Relaxed structures from a DFT study of Ga on P's site in GaP (F-43m)

They can include metastable forms, forms that only their symmetry keeps from distorting, and reference structures, such as a clean host or a free molecule. Many lattices were held, and may come from another functional. Learned potentials proposed many of the starting structures, and made any amorphous part.

A supercell with the defect (109 Ga and 107 P atoms, net moment 2 μB), relaxed in HSE06:
216
Lattice="0 0 16.3558 0 16.3559 0 -16.3559 0 0" pbc="T T T"
Ga -10.904 0 0.002
Ga -5.43 0.007 0.012
Ga -13.63 2.72 0.006
Ga -2.673 2.674 0.042
Ga -0.006 5.43 0.012
Ga -10.907 5.453 0.001
Ga -13.631 8.175 0.003
Ga -8.209 8.209 0.001
Ga -10.91 10.91 0.003
Ga -5.453 10.907 0.001
Ga 0 10.904 0.002
Ga -13.618 13.618 0.004
Ga -8.175 13.632 0.003
Ga -2.72 13.63 0.006
Ga -16.321 16.321 0.009
P -4.058 1.322 1.403
P -14.98 1.352 1.374
P -9.539 1.363 1.363
P -12.267 4.088 1.365
P -6.812 4.086 1.361
P -1.321 4.059 1.404
P -14.996 6.81 1.361
P -9.542 6.816 1.362
P -4.086 6.812 1.36
P -12.266 9.539 1.363
P -6.815 9.542 1.362
P -1.364 9.539 1.363
P -14.988 12.261 1.366
P -9.539 12.267 1.363
P -4.088 12.267 1.364
P -12.261 14.988 1.366
P -6.81 14.996 1.361
P -1.352 14.98 1.374
Ga -8.173 0.001 2.725
Ga -10.904 2.724 2.727
Ga -5.43 2.716 2.716
Ga -13.631 5.45 2.728
Ga -2.716 5.43 2.716
Ga -8.181 5.452 2.729
Ga -10.905 8.177 2.727
Ga -5.451 8.181 2.728
Ga -0.001 8.173 2.725
Ga -13.628 10.899 2.729
Ga -8.177 10.905 2.727
Ga -2.724 10.904 2.727
Ga -16.349 13.62 2.733
Ga -10.899 13.628 2.729
Ga -5.45 13.631 2.727
Ga -13.62 16.349 2.733
Ga -16.324 2.717 2.758
Ga -2.717 16.324 2.757
P -12.261 1.36 4.095
P -6.809 1.366 4.084
P -1.352 1.353 4.101
P -14.971 4.088 4.11
P -9.543 4.086 4.091
P -4.085 4.085 4.089
P -12.268 6.815 4.088
P -6.813 6.813 4.087
P -1.366 6.809 4.084
P -14.994 9.537 4.089
P -9.541 9.541 4.087
P -4.086 9.543 4.091
P -12.265 12.265 4.09
P -6.815 12.268 4.088
P -1.36 12.261 4.094
P -14.988 14.988 4.094
P -9.536 14.994 4.089
P -4.088 14.972 4.11
Ga -8.174 2.723 5.449
Ga -5.449 5.449 5.449
Ga -8.179 8.179 5.448
Ga -2.723 8.174 5.449
Ga -5.45 0 5.45
Ga -13.619 2.722 5.463
Ga -2.721 2.721 5.451
Ga 0.001 5.45 5.45
Ga -10.906 5.453 5.451
Ga -13.631 8.177 5.452
Ga -16.353 10.899 5.454
Ga -10.903 10.903 5.452
Ga -5.453 10.906 5.451
Ga -13.627 13.627 5.455
Ga -8.177 13.631 5.452
Ga -2.722 13.619 5.463
Ga -16.35 16.35 5.461
Ga -10.899 16.353 5.454
P -14.988 1.36 6.821
P -9.538 1.363 6.815
P -4.088 1.362 6.815
P -12.264 4.09 6.817
P -6.815 4.089 6.812
P -1.362 4.088 6.815
P -14.995 6.815 6.814
P -9.544 6.818 6.809
P -4.089 6.815 6.812
P -12.268 9.541 6.814
P -6.818 9.544 6.809
P -1.363 9.538 6.815
P -14.992 12.265 6.817
P -9.541 12.269 6.814
P -4.09 12.264 6.817
P -12.265 14.992 6.817
P -6.815 14.995 6.814
P -1.36 14.988 6.821
Ga -8.177 0 8.177
Ga -2.724 0 8.178
Ga -10.909 2.724 8.172
Ga -5.452 2.725 8.174
Ga 0 2.724 8.178
Ga -13.632 5.453 8.175
Ga -8.182 5.454 8.169
Ga -2.725 5.452 8.174
Ga -10.906 8.179 8.175
Ga -5.454 8.182 8.169
Ga 0 8.177 8.177
Ga -13.63 10.903 8.178
Ga -8.179 10.906 8.175
Ga -2.724 10.909 8.172
Ga -16.353 13.628 8.182
Ga -10.903 13.63 8.178
Ga -5.453 13.632 8.175
Ga -13.628 16.353 8.182
P -12.266 1.363 9.542
P -6.815 1.365 9.541
P -1.364 1.364 9.543
P -14.991 4.086 9.539
P -9.558 4.096 9.524
P -4.091 4.091 9.537
P -12.273 6.818 9.537
P -6.823 6.823 9.528
P -1.365 6.815 9.541
P -14.995 9.541 9.541
P -9.545 9.545 9.537
P -4.096 9.558 9.524
P -12.268 12.268 9.54
P -6.818 12.273 9.537
P -1.363 12.266 9.542
P -14.993 14.993 9.545
P -9.541 14.995 9.541
P -4.086 14.991 9.539
Ga -10.905 -0.001 10.904
Ga 0 0.001 10.908
Ga -13.631 2.723 10.906
Ga -8.207 2.726 10.875
Ga -2.729 2.729 10.902
Ga -16.352 5.451 10.901
Ga -10.913 5.454 10.899
Ga -5.46 5.46 10.883
Ga -13.634 8.179 10.903
Ga -8.183 8.183 10.899
Ga -2.726 8.206 10.876
Ga -10.906 10.906 10.902
Ga -5.454 10.913 10.899
Ga 0.001 10.905 10.905
Ga -13.63 13.63 10.905
Ga -8.179 13.634 10.903
Ga -2.723 13.631 10.906
Ga -5.451 16.352 10.901
P -6.863 4.112 12.221
P -4.112 6.862 12.222
P -14.995 1.365 12.271
P -9.541 1.364 12.267
P -4.083 1.362 12.27
P -12.269 4.089 12.266
P -1.362 4.083 12.269
P -14.995 6.813 12.269
P -9.555 6.824 12.257
P -12.273 9.544 12.263
P -1.364 9.541 12.267
P -6.824 9.555 12.257
P -14.994 12.267 12.266
P -9.544 12.273 12.263
P -4.089 12.269 12.267
P -12.267 14.994 12.266
P -6.813 14.995 12.269
P -1.365 14.996 12.271
Ga -5.543 2.715 13.544
Ga -2.713 5.542 13.545
Ga -13.63 -0.002 13.632
Ga -10.907 2.726 13.629
Ga -13.632 5.449 13.633
Ga -8.201 5.462 13.622
Ga -16.351 8.183 13.63
Ga -10.913 8.183 13.628
Ga -5.462 8.201 13.622
Ga -13.631 10.906 13.629
Ga -8.183 10.913 13.628
Ga -2.725 10.907 13.63
Ga -10.906 13.631 13.629
Ga -5.449 13.632 13.633
Ga 0.001 13.63 13.632
Ga -8.183 16.351 13.63
Ga -2.714 0.006 13.651
Ga -0.005 2.713 13.651
P -1.315 1.316 15.021
P -12.266 1.362 14.994
P -6.816 1.361 15
Ga -4.035 4.033 15.044
P -14.992 4.085 14.997
P -9.545 4.091 14.991
P -12.269 6.815 14.993
P -1.36 6.815 15.001
P -6.866 6.866 14.969
P -14.99 9.543 14.996
P -4.091 9.545 14.991
P -9.559 9.559 14.985
P -12.264 12.264 14.991
P -6.815 12.269 14.993
P -1.362 12.267 14.994
P -14.97 14.97 14.993
P -9.543 14.99 14.996
P -4.085 14.992 14.997
Ga -8.181 2.73 16.354
Ga -5.537 5.537 16.352
Ga -2.73 8.181 16.354

A supercell with the defect (109 Ga and 107 P atoms), relaxed in HSE06:
216
Lattice="0 0 16.3558 0 16.3559 0 -16.3559 0 0" pbc="T T T"
Ga -13.625 2.734 0.005
Ga -8.179 2.728 0
Ga -2.765 2.757 0.031
Ga -10.907 5.449 -0.001
Ga -5.46 5.462 0.001
Ga -0.005 5.462 0.005
Ga -13.627 8.177 0
Ga -8.181 8.178 -0.001
Ga -2.727 8.185 0
Ga -16.352 10.908 -0.001
Ga -10.898 10.899 0.003
Ga -5.445 10.909 0
Ga -13.611 13.594 0.039
Ga -8.17 13.63 0
Ga -10.896 16.35 0.006
P -4.065 12.286 1.326
P -14.999 1.36 1.422
P -9.539 1.363 1.365
P -4.144 1.418 1.373
P -12.268 4.088 1.375
P -6.839 4.114 1.36
P -1.369 4.103 1.368
P -14.992 6.818 1.365
P -9.544 6.812 1.361
P -4.091 6.821 1.361
P -12.243 9.518 1.361
P -6.815 9.541 1.358
P -1.36 9.545 1.361
P -14.945 12.21 1.381
P -9.535 12.266 1.362
P -12.256 14.986 1.37
P -6.808 14.996 1.36
Ga -1.496 14.849 1.508
Ga -8.17 0 2.726
Ga -2.702 0.13 2.713
Ga -10.897 2.723 2.733
Ga -5.488 2.764 2.731
Ga -13.629 5.462 2.733
Ga -8.186 5.465 2.729
Ga -2.736 5.464 2.736
Ga -10.889 8.172 2.73
Ga -5.449 8.189 2.726
Ga 0.001 8.185 2.727
Ga -13.594 10.867 2.733
Ga -8.165 10.91 2.726
Ga -2.711 10.933 2.715
Ga -16.259 13.621 2.735
Ga -10.894 13.619 2.737
Ga -5.416 13.645 2.71
Ga -0.032 2.755 2.763
Ga -13.611 16.317 2.762
P -12.262 1.366 4.094
P -6.818 1.369 4.093
P -14.986 4.1 4.096
P -9.54 4.093 4.092
P -4.097 4.101 4.097
P -12.259 6.817 4.093
P -6.814 6.824 4.088
P -1.362 6.821 4.091
P -14.985 9.533 4.096
P -9.53 9.544 4.088
P -4.078 9.557 4.077
P -12.257 12.259 4.098
P -6.794 12.281 4.075
P -1.329 12.261 4.094
P -14.945 14.975 4.146
P -9.535 14.994 4.09
P -4.064 15.029 4.068
P -1.37 1.423 4.152
Ga -16.352 0.001 5.449
Ga -5.444 0 5.446
Ga -2.726 8.188 5.449
Ga -5.444 10.912 5.444
Ga -8.165 13.63 5.446
Ga -2.711 13.641 5.423
Ga -13.63 2.726 5.458
Ga -8.179 2.727 5.456
Ga -2.732 2.767 5.492
Ga -10.903 5.452 5.457
Ga -5.456 5.463 5.455
Ga -0.001 5.461 5.458
Ga -13.625 8.175 5.458
Ga -8.174 8.183 5.453
Ga -16.354 10.894 5.462
Ga -10.893 10.901 5.455
Ga -13.594 13.624 5.49
Ga -10.898 16.353 5.457
P -14.992 1.364 6.82
P -9.543 1.367 6.819
P -4.094 1.37 6.82
P -12.266 4.089 6.819
P -6.817 4.094 6.815
P -1.359 4.116 6.84
P -14.988 6.814 6.821
P -9.539 6.817 6.815
P -4.09 6.824 6.813
P -12.26 9.54 6.816
P -6.809 9.548 6.808
P -1.359 9.532 6.824
P -14.985 12.26 6.823
P -9.53 12.268 6.812
P -4.078 12.278 6.799
P -12.243 14.995 6.838
P -6.814 14.998 6.814
P -1.36 14.995 6.811
Ga -13.627 0.001 8.179
Ga -8.18 0.001 8.177
Ga -2.726 0 8.171
Ga -10.906 2.726 8.183
Ga -5.458 2.729 8.178
Ga 0.001 2.729 8.179
Ga -13.629 5.449 8.183
Ga -8.18 5.453 8.179
Ga -2.731 5.467 8.185
Ga -10.902 8.177 8.179
Ga -5.454 8.183 8.173
Ga 0.001 8.173 8.183
Ga -13.625 10.898 8.181
Ga -8.174 10.903 8.173
Ga -2.726 10.907 8.168
Ga -10.889 13.626 8.184
Ga -5.448 13.63 8.167
Ga 0.001 13.629 8.171
P -12.27 1.363 9.548
P -6.822 1.368 9.54
P -1.365 1.365 9.538
P -14.993 4.086 9.548
P -9.544 4.09 9.543
P -4.095 4.095 9.538
P -12.266 6.813 9.543
P -6.816 6.817 9.538
P -1.361 6.812 9.544
P -14.988 9.535 9.542
P -9.539 9.541 9.539
P -4.09 9.543 9.532
P -12.259 12.263 9.539
P -6.814 12.268 9.532
P -1.362 12.265 9.535
P -14.992 14.991 9.538
P -9.544 14.995 9.543
P -4.091 14.995 9.535
Ga -10.907 0.001 10.907
Ga -5.46 -0.001 10.894
Ga -13.632 2.724 10.909
Ga -8.185 2.726 10.906
Ga -2.734 2.727 10.893
Ga -10.907 5.45 10.906
Ga -5.458 5.453 10.903
Ga 0 5.452 10.904
Ga -13.63 8.173 10.907
Ga -8.18 8.177 10.902
Ga -2.731 8.17 10.888
Ga -10.903 10.899 10.905
Ga -5.456 10.901 10.893
Ga -0.001 10.898 10.895
Ga -13.629 13.623 10.894
Ga -8.186 13.627 10.89
Ga -2.736 13.62 10.892
Ga -0.005 16.351 10.894
P -1.36 9.516 12.24
P -6.839 14.996 12.242
P -15.004 1.355 12.274
P -9.548 1.363 12.272
P -4.098 1.37 12.255
P -12.272 4.084 12.272
P -6.821 4.089 12.266
P -1.377 4.095 12.261
P -14.993 6.808 12.27
P -9.544 6.813 12.266
P -4.095 6.818 12.261
P -12.267 9.537 12.268
P -6.817 9.541 12.262
P -14.986 12.26 12.257
P -9.54 12.264 12.263
P -4.098 12.259 12.256
P -12.269 14.981 12.268
P -1.369 14.988 12.253
Ga -8.179 0 13.628
Ga -10.911 2.723 13.633
Ga -5.46 2.726 13.629
Ga -0.007 2.744 13.612
Ga -13.632 5.447 13.632
Ga -8.185 5.449 13.63
Ga -2.734 5.463 13.629
Ga -10.906 8.173 13.63
Ga -5.459 8.177 13.627
Ga 0.001 8.177 13.627
Ga -13.63 10.898 13.631
Ga -8.179 10.9 13.628
Ga -2.733 10.864 13.589
Ga -10.897 13.623 13.632
Ga -5.489 13.625 13.592
Ga -0.033 13.593 13.602
Ga -2.765 16.324 13.6
Ga -13.625 16.351 13.623
P -1.371 12.204 14.933
P -4.144 14.982 14.938
P -12.276 1.352 15.004
P -6.818 1.363 14.993
P -1.429 1.381 14.975
P -15.004 4.082 15.002
P -9.548 4.084 14.993
P -4.098 4.101 14.985
P -12.27 6.808 14.993
P -6.823 6.815 14.988
P -1.365 6.818 14.991
P -14.992 9.537 14.992
P -9.543 9.537 14.989
P -4.094 9.536 14.986
P -12.263 12.262 14.99
P -6.819 12.263 14.987
P -15 14.934 14.997
P -9.539 14.991 14.993
Ga -16.158 0.228 16.129
Ga -2.703 13.643 16.228
Ga -5.445 0.002 16.354
